Computed values

AuSe3 in P-1
functional: r2SCAN+rVV10
net spin moment: 0.00 μ_B/atom